{"compound": "TiC-gated MOS stack of 1.8-nm-thick HfO2 on 0.7-nm-thick SiO2 incorporating 3 N at the oxygen plane, 4 Al at the contact plane and 2 B at the second atomic plane", "method": "Our DFT code (PBE)", "Vth [V]": 0.179, "base-10 logarithm of the gate leakage current density [A/cm²]": -3.35, "metal gate EWF [eV]": 4.38, "ideal work of adhesion [J/m2]": 5.59}
{"compound": "TiN on 1.8 nm HfO2 and 0.5 nm SiO2, cap plane with 1 Y, oxygen plane with 3 N, contact plane with 4 Mo", "method": "VASP (PBE)", "Vth [V]": 0.495, "base-10 logarithm of the gate leakage current density [A/cm²]": -3.66, "channel carrier density ns [10¹²/cm²]": 3.57, "metal gate EWF [eV]": 4.69}
{"compound": "WC on 1.8 nm HfO2 and 0.7 nm SiO2, cap plane with 1 Sc, oxygen plane with 2 N", "method": "Our DFT code (r2SCAN)", "Vth [V]": 0.123, "base-10 logarithm of the gate leakage current density [A/cm²]": -3.12, "metal gate EWF [eV]": 4.33}